First-principles data

* HfMo₄Se₉Te (P3m1, No. 156): rVV10 lowest optical phonon frequency at Γ (imaginary shown as negative) 14.12 cm-1